Calculated properties

crystal  space group  case  method  result
ZnTe  F4̄3m, #216  biaxially strained by -2% in the (110) plane  PBEsol+D3(BJ)  energy relative to the unstrained cell 7.533 meV/atom; mean in-plane stress, positive in tension -2.096 GPa
cristobalite-type BPO₄  I4̄, #82  -  DFT-PBE  static dielectric constant 5